DFT results

| compound | system | functional | remark | mean d_Si-O at the adsorbate-surface interface [Å] | mean Bader charge of the largest adsorbed fragment of a molecule [e] | μ_cell(inhibited) − μ_cell(uninhibited), positive for the positive end outward [e Å] |
|---|---|---|---|---|---|---|
| amorphous Al2O3 with 7.2×10¹⁴ OH/cm² | full inhibitor layer of chlorotrimethylsilane (bound by SiMe3Cl + H* → SiC3H9* + HCl), A = 1.11 nm², θ = 2.7 molecules nm⁻² | r²SCAN+rVV10 | one patch of a glass that a learned potential made; the slab has a lower form | 1.64 | 0.84 | 0.04 |
| amorphous SiO2 with 4.1×10¹⁴ OH/cm² | inhibitor layer of trimethoxy(propyl)silane (bound by Si(nPr)(OMe)3 + H* → SiC5H13O2* + CH4O), A = 1.45 nm², θ = 0.7 molecules nm⁻² | r²SCAN+rVV10 | one patch of a glass that a learned potential made; the slab has a lower form; this layer may not form | 1.64 | 0.90 | -0.02 |